Calculated properties

Within r²SCAN, Zr2CSn MAX phase (P63/mmc, no. 194) (+0.75% biaxial strain parallel to (0001)) is found to have a mean density of states in a window of roughly ±0.2 eV centred on EF of 0.367 states/eV per atom, a strain energy of 1.517 meV/atom and an average in-plane normal stress (+ tensile, − compressive) of 1.922 GPa. trigonal TiS2 (P-3m1, no. 164) was studied in PBE+D3(BJ), where its mean density of states in a window of roughly ±0.2 eV centred on EF equals 0.179 states/eV per atom and its mean magnitude of the group velocity on the Fermi surface equals 3.336 10⁵ m/s. orthorhombic MnPC (Pmm2, no. 25) was studied in revTPSS, where its mean density of states in a window of roughly ±0.2 eV centred on EF equals 0.420 states/eV per atom, its degree of spin polarisation around EF equals -36.57 % and its largest atomic spin magnetic moment equals 3.221 μ_B. BaCaHg2O4 (P4/mmm) was studied in GGA-PBEsol, where its mean density of states in a window of roughly ±0.2 eV centred on EF equals 0.131 states/eV per atom.